Computed values

crystal, space group, theory, ΔEf [eV per atom], measured
SrCa2O2(O2), I4/mmm, r2SCAN meta-GGA, -2.67, -
TiNbNi2P16, P312, r2SCAN meta-GGA, -0.37, -
LaNiHg2, Cmcm, r2SCAN meta-GGA, -0.42, -
Sc4Se4S, P-1, r2SCAN meta-GGA, -2.00, -
fluorite-type lead difluoride, -, r2SCAN meta-GGA, -2.56, "formation enthalpy -675.99 kJ/mol (β, 298.15 K)"
KLiTe, P4/nmm, r2SCAN+rVV10, -1.26, -
YRhGa2, Cmcm, r2SCAN meta-GGA, -0.85, -
AlC2O3, C2/m, r2SCAN+rVV10, -1.54, -